Relaxed structures from a DFT study of Al(CH3)2 adsorbed on Al/Rh-terminated RhAl(110) precovered with 3.0 PF3 per nm²

They can include metastable forms and reference structures, such as a clean host or a free molecule. Learned potentials proposed many of the starting structures, and made any amorphous part.

A slab (Al33C2F9H6P3Rh32), relaxed in rev-vdW-DF2 with the first 32 atoms held:
85
Lattice="10.3569 0 0 -3.4523 9.7646 0 0 0 25" pbc="T T F"
Rh 0.863 1.221 6
Al 3.452 1.221 6
Rh 6.042 1.221 6
Al 8.631 1.221 6
Al 0 3.662 6
Rh 2.589 3.662 6
Al 5.178 3.662 6
Rh 7.768 3.662 6
Rh -0.863 6.103 6
Al 1.726 6.103 6
Rh 4.315 6.103 6
Al 6.905 6.103 6
Al -1.726 8.544 6
Rh 0.863 8.544 6
Al 3.452 8.544 6
Rh 6.042 8.544 6
Al 0 0 8.114
Rh 2.589 0 8.114
Al 5.178 0 8.114
Rh 7.768 0 8.114
Rh -0.863 2.441 8.114
Al 1.726 2.441 8.114
Rh 4.315 2.441 8.114
Al 6.905 2.441 8.114
Al -1.726 4.882 8.114
Rh 0.863 4.882 8.114
Al 3.452 4.882 8.114
Rh 6.042 4.882 8.114
Rh -2.589 7.324 8.114
Al 0 7.324 8.114
Rh 2.589 7.324 8.114
Al 5.179 7.324 8.114
Rh 0.872 1.219 10.167
Al 3.453 1.222 10.244
Rh 6.046 1.216 10.244
Al 8.644 1.228 10.236
Al -0.01 3.654 10.238
Rh 2.583 3.664 10.244
Rh 7.755 3.672 10.171
Al 1.729 6.118 10.236
Rh 4.33 6.094 10.171
Al -1.722 8.549 10.233
Al 3.448 8.531 10.237
Rh 0.859 8.552 10.167
Al 5.168 3.647 10.255
Rh -0.865 6.103 10.252
Al 6.903 6.101 10.251
Rh 6.042 8.542 10.252
Rh -0.851 2.438 12.241
Rh 2.583 7.333 12.24
Rh -0.865 9.762 12.235
Al 6.947 2.457 12.319
Rh 6.003 4.827 12.313
Al 3.455 4.927 12.319
Al 0.033 0.026 12.354
Al 1.697 2.43 12.359
Al 8.6 4.831 12.38
Al 5.141 7.277 12.38
Al 0.014 7.364 12.354
Al 1.725 9.733 12.359
Rh 7.785 0.002 12.461
Rh 4.281 2.391 12.493
Rh 0.861 4.899 12.461
Rh 7.764 7.319 12.465
Al 5.242 3.741 14.372
P 7.851 0.209 14.616
H 3.253 0.963 14.563
P 1.036 5.036 14.616
P 7.721 7.257 14.634
C 3.892 1.855 14.669
H 4.746 1.514 15.275
F 7.158 1.469 15.329
H 3.293 2.556 15.273
F 2.455 4.806 15.329
F 9.231 0.342 15.387
F -2.093 5.979 15.407
F 0.7 6.382 15.385
F 6.336 7.337 15.408
F -1.873 8.34 15.501
F 0.223 4.06 15.559
F 3.748 8.881 15.557
C 5.536 4.141 16.262
H 6.616 4.143 16.476
H 5.156 5.148 16.493
H 5.05 3.424 16.937

A slab (Al33C2F9H6P3Rh32), relaxed in rev-vdW-DF2 with the first 32 atoms held:
85
Lattice="10.3569 0 0 -3.4523 9.7646 0 0 0 25" pbc="T T F"
Rh 0.863 1.221 6
Al 3.452 1.221 6
Rh 6.042 1.221 6
Al 8.631 1.221 6
Al 0 3.662 6
Rh 2.589 3.662 6
Al 5.178 3.662 6
Rh 7.768 3.662 6
Rh -0.863 6.103 6
Al 1.726 6.103 6
Rh 4.315 6.103 6
Al 6.905 6.103 6
Al -1.726 8.544 6
Rh 0.863 8.544 6
Al 3.452 8.544 6
Rh 6.042 8.544 6
Al 0 0 8.114
Rh 2.589 0 8.114
Al 5.178 0 8.114
Rh 7.768 0 8.114
Rh -0.863 2.441 8.114
Al 1.726 2.441 8.114
Rh 4.315 2.441 8.114
Al 6.905 2.441 8.114
Al -1.726 4.882 8.114
Rh 0.863 4.882 8.114
Al 3.452 4.882 8.114
Rh 6.042 4.882 8.114
Rh -2.589 7.324 8.114
Al 0 7.324 8.114
Rh 2.589 7.324 8.114
Al 5.179 7.324 8.114
Al 3.448 1.214 10.244
Rh 6.002 1.248 10.205
Al 8.624 1.207 10.234
Rh 0.827 1.251 10.207
Rh 2.628 3.633 10.205
Rh 7.792 3.644 10.216
Al 0.006 3.679 10.233
Rh -0.907 6.133 10.211
Al 1.716 6.092 10.234
Rh 4.291 6.12 10.216
Al 6.901 6.098 10.246
Rh 0.904 8.521 10.207
Rh 6.084 8.513 10.211
Al -1.715 8.559 10.231
Al 3.467 8.555 10.233
Al 5.173 3.654 10.255
Rh 2.589 0 12.22
Rh 0.854 4.889 12.227
Rh 4.324 9.759 12.227
Al 6.918 2.411 12.332
Rh 6.009 4.837 12.299
Al 3.418 4.886 12.332
Al -0.006 7.32 12.347
Al 6.903 9.758 12.347
Al 5.196 0.009 12.351
Al 1.728 2.46 12.353
Al 8.613 4.873 12.374
Al 5.175 7.304 12.373
Rh -0.851 2.441 12.46
Rh 4.286 2.401 12.531
Rh -2.583 7.333 12.479
Rh 2.584 7.336 12.46
Al 5.272 3.802 14.369
H 3.305 0.958 14.619
P 9.505 2.379 14.625
P 2.528 7.316 14.625
C 3.923 1.866 14.699
P -2.55 7.383 14.652
H 4.799 1.562 15.296
H 3.316 2.572 15.29
F -0.219 1.141 15.394
F 8.13 2.402 15.43
F 3.058 6.049 15.434
F 1.145 7.449 15.394
F -1.75 8.498 15.44
F -0.128 3.504 15.471
F -1.984 6.14 15.462
F 6.446 7.527 15.458
F 3.307 8.407 15.468
C 5.496 4.133 16.283
H 6.065 5.054 16.461
H 6.034 3.301 16.761
H 4.519 4.232 16.78

A slab (Al33C2F9H6P3Rh32), relaxed in rev-vdW-DF2 with the first 32 atoms held:
85
Lattice="10.3569 0 0 -3.4523 9.7646 0 0 0 25" pbc="T T F"
Rh 0.863 1.221 6
Al 3.452 1.221 6
Rh 6.042 1.221 6
Al 8.631 1.221 6
Al 0 3.662 6
Rh 2.589 3.662 6
Al 5.178 3.662 6
Rh 7.768 3.662 6
Rh -0.863 6.103 6
Al 1.726 6.103 6
Rh 4.315 6.103 6
Al 6.905 6.103 6
Al -1.726 8.544 6
Rh 0.863 8.544 6
Al 3.452 8.544 6
Rh 6.042 8.544 6
Al 0 0 8.114
Rh 2.589 0 8.114
Al 5.178 0 8.114
Rh 7.768 0 8.114
Rh -0.863 2.441 8.114
Al 1.726 2.441 8.114
Rh 4.315 2.441 8.114
Al 6.905 2.441 8.114
Al -1.726 4.882 8.114
Rh 0.863 4.882 8.114
Al 3.452 4.882 8.114
Rh 6.042 4.882 8.114
Rh -2.589 7.324 8.114
Al 0 7.324 8.114
Rh 2.589 7.324 8.114
Al 5.179 7.324 8.114
Rh 0.864 1.219 10.244
Al 3.46 1.232 10.242
Rh 6.043 1.224 10.179
Al 8.623 1.21 10.243
Rh 7.797 3.64 10.216
Al 0.009 3.668 10.244
Rh 2.592 3.664 10.179
Al 5.177 3.659 10.235
Rh -0.864 6.1 10.176
Al 1.719 6.092 10.243
Rh 4.285 6.123 10.216
Al 6.909 6.109 10.231
Al -1.733 8.535 10.244
Rh 0.861 8.545 10.245
Rh 6.039 8.542 10.177
Al 3.456 8.554 10.245
Rh 4.318 2.444 12.251
Rh 0.863 4.878 12.252
Rh 6.053 4.899 12.295
Rh -2.588 7.326 12.253
Rh 4.311 9.763 12.253
Al 5.196 0.039 12.366
Al 1.758 2.471 12.364
Al 6.882 2.467 12.396
Al 3.485 4.869 12.395
Al 8.61 4.898 12.382
Al -0.025 7.286 12.357
Al 5.199 7.309 12.383
Al 6.877 9.729 12.357
Rh 2.589 0 12.45
Rh -0.854 2.43 12.454
Rh 2.575 7.327 12.455
P 9.454 2.518 14.62
P 2.66 7.292 14.621
P -0.926 9.681 14.621
Al 6.154 5.035 14.791
F 1.136 0.001 15.379
F 0.421 2.789 15.445
F 8.57 3.63 15.362
F 3.99 6.801 15.368
F -0.384 8.399 15.382
F 3.285 0.991 15.491
F 8.923 1.296 15.468
F 1.666 6.393 15.457
H 6.752 7.451 15.52
F 2.491 8.626 15.454
H 5.571 2.639 15.588
H 4.131 3.657 15.625
H -2.159 6.43 15.555
C 5.214 3.652 15.836
C 7.119 6.444 15.775
H 5.353 3.809 16.918
H 6.997 6.307 16.863

A slab (Al33C2F9H6P3Rh32), relaxed in rev-vdW-DF2 with the first 32 atoms held:
85
Lattice="10.3569 0 0 -3.4523 9.7646 0 0 0 25" pbc="T T F"
Rh 0.863 1.221 6
Al 3.452 1.221 6
Rh 6.042 1.221 6
Al 8.631 1.221 6
Al 0 3.662 6
Rh 2.589 3.662 6
Al 5.178 3.662 6
Rh 7.768 3.662 6
Rh -0.863 6.103 6
Al 1.726 6.103 6
Rh 4.315 6.103 6
Al 6.905 6.103 6
Al -1.726 8.544 6
Rh 0.863 8.544 6
Al 3.452 8.544 6
Rh 6.042 8.544 6
Al 0 0 8.114
Rh 2.589 0 8.114
Al 5.178 0 8.114
Rh 7.768 0 8.114
Rh -0.863 2.441 8.114
Al 1.726 2.441 8.114
Rh 4.315 2.441 8.114
Al 6.905 2.441 8.114
Al -1.726 4.882 8.114
Rh 0.863 4.882 8.114
Al 3.452 4.882 8.114
Rh 6.042 4.882 8.114
Rh -2.589 7.324 8.114
Al 0 7.324 8.114
Rh 2.589 7.324 8.114
Al 5.179 7.324 8.114
Al 3.448 1.214 10.244
Rh 6.002 1.247 10.205
Al 8.624 1.207 10.234
Rh 0.827 1.251 10.207
Rh 2.628 3.633 10.205
Rh 7.792 3.644 10.216
Al 0.006 3.679 10.233
Rh -0.907 6.133 10.211
Al 1.716 6.092 10.234
Rh 4.291 6.12 10.216
Al 6.901 6.098 10.246
Rh 0.904 8.521 10.207
Rh 6.084 8.513 10.211
Al -1.715 8.559 10.23
Al 3.467 8.555 10.233
Al 5.173 3.654 10.255
Rh 2.589 0 12.22
Rh 0.855 4.889 12.227
Rh 4.324 9.759 12.227
Al 6.919 2.411 12.331
Rh 6.01 4.837 12.299
Al 3.419 4.886 12.333
Al -0.005 7.32 12.347
Al 6.903 9.758 12.347
Al 5.195 0.009 12.352
Al 1.729 2.461 12.352
Al 8.614 4.873 12.373
Al 5.176 7.304 12.374
Rh -0.851 2.441 12.46
Rh 4.287 2.4 12.531
Rh -2.583 7.333 12.479
Rh 2.585 7.336 12.461
Al 5.281 3.796 14.369
H 3.259 0.993 14.62
P 9.506 2.379 14.625
P 2.528 7.317 14.626
C 3.908 1.879 14.7
P -2.547 7.383 14.652
H 4.777 1.543 15.291
H 3.329 2.603 15.298
F -0.218 1.141 15.393
F 8.131 2.401 15.43
F 3.056 6.049 15.434
F 1.144 7.452 15.394
F -1.756 8.505 15.439
F -0.127 3.504 15.471
F -1.966 6.145 15.46
F 6.449 7.512 15.46
F 3.308 8.407 15.468
C 5.526 4.114 16.283
H 6.188 4.972 16.459
H 5.969 3.233 16.772
H 4.561 4.32 16.771

A slab (Al33C2F9H6P3Rh32), relaxed in rev-vdW-DF2 with the first 32 atoms held:
85
Lattice="10.3569 0 0 -3.4523 9.7646 0 0 0 25" pbc="T T F"
Rh 0.863 1.221 6
Al 3.452 1.221 6
Rh 6.042 1.221 6
Al 8.631 1.221 6
Al 0 3.662 6
Rh 2.589 3.662 6
Al 5.178 3.662 6
Rh 7.768 3.662 6
Rh -0.863 6.103 6
Al 1.726 6.103 6
Rh 4.315 6.103 6
Al 6.905 6.103 6
Al -1.726 8.544 6
Rh 0.863 8.544 6
Al 3.452 8.544 6
Rh 6.042 8.544 6
Al 0 0 8.114
Rh 2.589 0 8.114
Al 5.178 0 8.114
Rh 7.768 0 8.114
Rh -0.863 2.441 8.114
Al 1.726 2.441 8.114
Rh 4.315 2.441 8.114
Al 6.905 2.441 8.114
Al -1.726 4.882 8.114
Rh 0.863 4.882 8.114
Al 3.452 4.882 8.114
Rh 6.042 4.882 8.114
Rh -2.589 7.324 8.114
Al 0 7.324 8.114
Rh 2.589 7.324 8.114
Al 5.179 7.324 8.114
Rh 0.825 1.25 10.215
Al 3.448 1.214 10.238
Rh 6.033 1.223 10.173
Al 8.62 1.206 10.244
Rh 7.804 3.633 10.207
Al 0.007 3.679 10.245
Rh 2.594 3.655 10.173
Al 5.186 3.673 10.231
Rh -0.908 6.138 10.21
Al 1.716 6.088 10.244
Rh 4.276 6.128 10.207
Al 6.892 6.086 10.249
Rh 0.904 8.518 10.215
Rh 6.089 8.513 10.21
Al 3.466 8.556 10.245
Al -1.709 8.568 10.256
Rh 0.855 4.888 12.236
Rh 6.038 4.877 12.238
Rh 4.324 9.759 12.236
Rh 2.618 0.04 12.27
Rh 4.302 2.422 12.28
Al 0.025 0.009 12.369
Al 5.194 0.015 12.426
Al 6.832 2.436 12.401
Al 1.737 2.461 12.426
Al 3.473 4.811 12.401
Al 8.621 4.874 12.364
Al 0 7.35 12.368
Al 5.173 7.311 12.365
Rh 9.474 2.433 12.464
Rh -2.582 7.334 12.477
Rh 2.589 7.301 12.464
Al 3.774 1.665 14.609
P 9.216 2.342 14.624
P 2.582 7.023 14.624
P 7.76 7.314 14.657
F 7.748 2.302 15.234
F 3.019 5.62 15.232
H 5.968 0.294 15.284
H 1.748 3.262 15.298
F -2.034 6.058 15.44
F 1.238 7.171 15.449
F 6.389 7.436 15.44
F 9.794 1.122 15.452
F -1.81 8.418 15.472
F -0.614 3.504 15.551
F 3.507 7.896 15.554
C 5.063 0.701 15.751
C 2.434 2.542 15.76
H 1.838 1.787 16.298
H 1.105 9.654 16.299
H 5.401 1.437 16.502
H 3.012 3.1 16.52

A slab (Al32F9P3Rh32), relaxed in rev-vdW-DF2 with the first 32 atoms held:
76
Lattice="10.3569 0 0 -3.4523 9.7646 0 0 0 25" pbc="T T F"
Rh 0.863 1.221 6
Al 3.452 1.221 6
Rh 6.042 1.221 6
Al 8.631 1.221 6
Al 0 3.662 6
Rh 2.589 3.662 6
Al 5.178 3.662 6
Rh 7.768 3.662 6
Rh -0.863 6.103 6
Al 1.726 6.103 6
Rh 4.315 6.103 6
Al 6.905 6.103 6
Al -1.726 8.544 6
Rh 0.863 8.544 6
Al 3.452 8.544 6
Rh 6.042 8.544 6
Al 0 0 8.114
Rh 2.589 0 8.114
Al 5.178 0 8.114
Rh 7.768 0 8.114
Rh -0.863 2.441 8.114
Al 1.726 2.441 8.114
Rh 4.315 2.441 8.114
Al 6.905 2.441 8.114
Al -1.726 4.882 8.114
Rh 0.863 4.882 8.114
Al 3.452 4.882 8.114
Rh 6.042 4.882 8.114
Rh -2.589 7.324 8.114
Al 0 7.324 8.114
Rh 2.589 7.324 8.114
Al 5.179 7.324 8.114
Al 3.453 1.222 10.235
Rh 6.042 1.22 10.177
Al 8.622 1.206 10.247
Rh 0.824 1.252 10.21
Rh 7.807 3.629 10.21
Al 0.01 3.678 10.246
Rh 2.588 3.662 10.177
Al 5.178 3.661 10.236
Rh -0.905 6.131 10.21
Al 1.715 6.09 10.247
Rh 4.272 6.129 10.21
Al 6.892 6.085 10.245
Rh 0.906 8.518 10.21
Rh 6.082 8.514 10.21
Al -1.713 8.563 10.243
Al 3.464 8.559 10.246
Rh 2.598 0.013 12.227
Rh 7.775 0.001 12.244
Rh 4.315 2.441 12.247
Rh 0.861 4.89 12.244
Rh 6.035 4.874 12.23
Al 0.017 0.002 12.36
Al 5.169 0.046 12.424
Al 1.772 2.448 12.425
Al 6.855 2.436 12.421
Al 3.464 4.834 12.421
Al 8.618 4.869 12.361
Al -0.003 7.34 12.36
Al 5.17 7.307 12.361
Rh -0.861 2.442 12.462
Rh -2.589 7.323 12.469
Rh 2.589 7.327 12.462
P 9.477 2.394 14.64
P 2.552 7.293 14.64
P 7.727 7.266 14.649
F 9.935 1.081 15.4
F 8.124 2.615 15.429
F -2.075 5.993 15.412
F 3.224 6.099 15.43
F 1.162 7.275 15.401
F 6.342 7.368 15.412
F 0.001 3.414 15.463
F -1.858 8.354 15.49
F 3.21 8.472 15.461
